compound & case & theory & remark & log10(reaction probability per collision from the gas) at 300 °C, site blocking by the layer ignored \\
\hline
surface reaction MoO$_2$I$_2$_ads → MoOI$_2$_ads + O_ads on Mo(321) with 12.6 × 10¹⁴ cm⁻² of preadsorbed NH & 1.11 nm² cell & harmonic transition-state theory on r2SCAN+rVV10//rev-vdW-DF2 & the same calculation in rev-vdW-DF2 missed its lab check on clean surfaces' barriers; the barrier may be too high, as the path starts above the reactants' lowest state; the layer rearranges into a higher form than its reference, and a lower one may exist; may be too fast, as any rise to the separated fragments isn't counted & 0.0 \\